DFT results

HSE06 run on Zn4SeS3 in P-43m, Sb on S's site, an ordered alloy (remark: this charge state isn't settled) finished: distance from the Sb atom to its nearest neighbour, Zn (charge 0) = 2.52 Å, displacement of the Sb atom from the lattice site (charge 0) = 0.07 Å, distance from the Sb atom to its nearest neighbour, Zn (charge -1) = 2.49 Å, displacement of the Sb atom from the lattice site (charge -1) = 0.01 Å